Calculated properties

GGA-PBEsol run on clean Si0.25Ge0.75(001)-2×1, band of the Si-C stretch of CH3 bonded to Si (mixed with the wag of SiH2 bonded to C and Si; one mode per cell) at the reacting site after the step SiH3CH3(g) → SiH2CH3* + H* (at the two atoms of one dimer (bare Si and bare Si)), 2.5 nm² cell (remark: the product may have lower forms) finished: harmonic frequency ω = 693 1/cm
r²SCAN ΔSCF on r²SCAN+rVV10 geometries run on Si0.5Ge0.5(100) passivated with OH on the Si end and H on the Ge end of every dimer, switching sides from one dimer to the next in the row, O atom (bonded to Ru; one of 2 alike) of intact adsorbed RuO4, areal coverage of 0.82 per square nanometer (remark: not checked against measurements; one random arrangement of the alloy; at best metastable, as a reacted form is lower; a bond of the surface opens; less sure, as electrons probably drifted into a level that the hole pulls down) finished: O 1s core-electron binding energy shift (ΔCEBE) relative to O bound to Ru in an isolated RuO4 molecule = -4.38 eV, core-hole screening part of the O 1s CLS relative to O bonded to Ru in an isolated RuO4 molecule = -2.74 eV
r²SCAN on HSE06 geometries run on m-zirconia, Hf replacing Zr complexed with Ge replacing Zr, charge +1, spin 1/2, about C1 symmetry, nucleus: O with 1 Ge at 1.92 Å, 1 Hf at 2.26 Å and 2 Zr at 2.28 to 2.79 Å, 2.46 Å from the atom with the most spin finished: ¹⁷O quadrupole coupling constant = -4.24 MHz, atomic spin population (Voronoi partitioning) = 0.116 electrons
r²SCAN + harmonic transition-state theory run on an N vacancy near the interface of SiO2 on GaN(1-100), 0.5 Å into the GaN from interface 1, total charge +1, reaction: the N vacancy + H2 → 2 H on its cations (remark: one path at one site in one model; may include a change elsewhere in the stack; only one step of a longer route, starting from an intermediate; only H's modes are counted; no tunnelling; not checked against measurements) finished: hydrogen-to-deuterium isotope effect on the forward reaction rate at 125 °C = 2.5, hydrogen-to-deuterium isotope effect on the forward reaction rate at 400 °C = 2.1, hydrogen-to-deuterium isotope effect on the backward reaction rate at 125 °C = 1.6, hydrogen-to-deuterium isotope effect on the backward reaction rate at 400 °C = 1.5
r2SCAN meta-GGA run on amorphous oxide of In and Ga in the atomic ratio 1:2, In atom (bonded to 5 O; 3.50 Å from the defect) at an O vacancy (charge +2; the missing O was bonded to 3 Ga; nearest metals Ga at 1.9 Å, Ga at 2.1 Å, Ga at 2.4 Å, Ga at 3.1 Å and In at 3.3 Å) (remark: not checked against measurements; a learned potential made the glass; without the cell's charged background, about 0.2 eV higher per unit of positive charge; with the core hole its sign may differ) finished: In 1s binding energy shift in the initial-state approximation, relative to the In mean in the pristine film = -0.09 eV, In 1s BE shift (initial state only, same atom, defective minus pristine) = -0.07 eV
HISS run on Ga3≡N• dangling bond near the HfO2/GaN(0001) interface, 1.1 Å into the GaN from interface 2, the N face, (000-1), of GaN against HfO2, total charge 0, reaction: N-H + H′2 → N-H′ + HH′ (remark: one path at one site in one model; not checked against measurements) finished: ΔE = E_final − E_initial = -1.03 eV
HSE06 on r²SCAN geometries run on amorphous In-Ga-Zn oxide (In:Ga:Zn = 1:3:6), O atom (bonded to 1 In, 1 Ga and 2 Zn; 2.79 Å from the defect) at interstitial H (charge -1; as H on metal; nearest metals Zn at 1.6 Å, Zn at 1.8 Å, Ga at 2.5 Å, Zn at 3.1 Å and In at 3.2 Å) (remark: such values missed their lab check; a learned potential made the glass; usually not the lowest form at this charge) finished: oxygen-17 quadrupolar coupling C_Q = 1.60 MHz
GGA-PBEsol run on OH-terminated α-Al2O3(0001) with 15.3 bridging OH nm⁻², band of the bend of CH bonded to two C (mixed with the C-C stretch of CH bonded to two C; the 4th highest in wavenumber of 9 such; one mode per cell) at the reacting site after the step O-H* + SiPh(OMe)3 → O-SiPh(OMe)2* + MeOH, 1.4 nm² surface cell (remark: such values missed their lab check in r2SCAN+rVV10; the product may have lower forms) finished: harmonic frequency ω = 1064 1/cm
r2SCAN meta-GGA run on amorphous Ga-Zn oxide (Ga:Zn = 1:1), Ga atom (bonded to 4 O; 1.83 Å from the defect) at an O vacancy (charge +2; the missing O was bonded to 3 Ga; nearest metals Ga at 1.8 Å, Ga at 2.2 Å, Ga at 2.5 Å, Zn at 2.9 Å and Zn at 3.8 Å) (remark: such values missed their lab check; a learned potential made the glass; includes a lasting rearrangement of the glass) finished: ⁷¹Ga quadrupolar coupling constant C_Q = -15.0 MHz, quadrupole asymmetry parameter η = 0.89
rev-vdW-DF2 run on reaction CH3CH2I* → CH2CH2I* + H* on Rh(111) precovered with 1.3 hfac per nm², 1.57 nm² cell, hfac: hexafluoroacetylacetonate (remark: this method missed its lab check on clean surfaces' barriers; the clean surface's cell may differ in width; further bonds break past the saddle) finished: change in apparent activation energy relative to the clean surface, both measured from the gas phase = 0.31 eV
RPBE//rev-vdW-DF2 run on dissociation step *CCHCCC → *CCHCC + *C on the (110) facet of RuAl terminated by both Al and Ru finished: ETS − EIS, with the adsorbed reactant as initial state = 1.06 eV
r2SCAN meta-GGA run on V_N + 2H defect close to the Si3N4/Si(001) interface, depth in a-Si3N4 = 0.3 Å, relative to interface 1 (remark: one site in one model; the same calculation in HSE06 missed its lab check) finished: (+1/-1) charge transition level above the Si VBM = 0.69 eV
r²SCAN+rVV10 run on bare Ge(001)-2×1 surface, reaction AsH2C(CH3)3(g) → AsHC(CH3)3* + H* (dissociative adsorption; AsHC(CH3)3 goes to the Ge atom and H to the Sn atom) at neighbouring atoms of two dimers in one row (bare Ge and bare Sn), 2.56 nm² supercell (remark: this method missed its lab check on barriers) finished: Ea (relative to the adsorbed state) = 0.73 eV, apparent activation energy (TS relative to the separated reactants) = -0.52 eV, reverse activation barrier Ea(rev) = 0.72 eV
HSE06 hybrid DFT run on a Ga vacancy near the interface of SiO2 on the polar faces of Al0.25Ga0.75N, 3.2 Å into the Al0.25Ga0.75N from interface 1, the metal face, (0001), of Al0.25Ga0.75N against SiO2, at a site bonded to 4 N (remark: one site in one model; a broken-symmetry spin state) finished: net spin magnetic moment in charge state +1 = 0.00 Bohr magnetons, d_min(N–N) across the vacancy, q = +1 = 3.60 Å, largest Hirshfeld-projected spin on any one atom, an N atom, charge state +1 = 0.78 Bohr magnetons
HSE06-D3(BJ) on r²SCAN+rVV10 geometries run on bilayer of GaSe-type In2SeTe (Se-In-In-Te from the bottom) in AbbA AccA stacking, stacking order: bottom → top, anions: uppercase (remark: not checked against measurements) finished: change in electrostatic potential from the bottom vacuum to the top vacuum = 575.0 mV
r²SCAN+rVV10 on rescaled PBEsol geometries run on Ru (P63/mmc), solute W on the (0001) surface, unreconstructed, with the A step (close-packed, with a square microfacet), on the vicinal (01-19) surface with terraces 10.5 Å wide on average, between A and B steps in turn, one W per 8.1 Å of step, relative to W in place of a top-layer Ru atom in the terrace's middle (remark: not checked against measurements) finished: site energy for substitution of a step-edge Ru atom = 0.25 eV, site energy for substitution of a top-layer Ru atom at the foot of the step = -0.27 eV, site energy of the solute adsorbed at the step, with a bulk reservoir for the extra ruthenium atom = 0.52 eV, site energy as a terrace adatom (extra Ru atom referenced to the bulk) = 1.92 eV